First-principles data

crystal	symmetry	system	method	remark	result
trigonal intermetallic PdSn6Bi2	P31m	neutral Bi_i defect, 27-atom cell, from the pure elements	PBEsol	doubtful: a label or description may not fit the structure that was computed	defect formation enthalpy ΔHf 0.80 eV
tetragonal scandium cobalt tin germanide ScCo4Sn2Ge4 (001)	I-42m	4.1 Å film	PET-OMat-S (machine-learned potential)	-	E_surf 1.33 J/m^2
monoclinic francium rubidium copper telluride FrRbCu2Te2	Cm	Ag_Cu defect (site 1 of 2), 1 in 12	HSE06	-	unit-cell edge length a 14.56 angstrom; unit cell dimension b 4.471 angstrom; cell parameter along the c axis 6.807 angstrom; mean dopant–neighbour distance over the 5 closest atoms 2.736 angstrom; ΔV_atom/V_atom 0.959 %
tetragonal zirconium palladium arsenide ZrPd5As	P4/mmm	Ta_Zr defect, 1 in 4	r2SCAN	-	unit-cell edge length a 4.015 angstrom; cell parameter along the c axis 7.060 angstrom; mean dopant–neighbour distance over the 12 closest atoms 2.790 angstrom; ΔV_atom/V_atom -0.552 %